RPA@r2SCAN run on CuAu-ordered AlGaN2 finished: mixing enthalpy with respect to F-43m AlN and F-43m GaN = 3.975 meV per atom